Calculated properties

CeBr3 [P63/m]; DFT (r2SCAN); density 5.07 g/cm³; energy above competing phases -208 meV/atom; cohesive energy 4.20 eV/atom; vs experimental value: density 5.18 g/cm³ (hexagonal, 298 K)
Cu7S9Sb2 [C2, No. 5]; DFT (PBE); formation energy -0.23 eV per atom
SrRuRhAs2 (strontium ruthenium rhodium arsenide) [I-4m2, No. 119]; DFT (r2SCAN); volume 20.1 Å³ per atom
Gd2Pd2Pt5 intermetallic [C2, No. 5]; DFT (r2SCAN); magnetic moment 1.57 μB per atom